First-principles data

formula	space group	method	cell volume per atom [Å³ per atom]
beryllium aluminum oxide (Be6Al2O9)	No. 162	HSE06	7.5
barium lanthanum niobium oxide (BaLaNbO5)	No. 14	r2SCAN	15.2
Be4Mo2CN4	No. 160	r2SCAN	8.2
yttrium carbide (Y5C)	No. 194	r2SCAN	28.6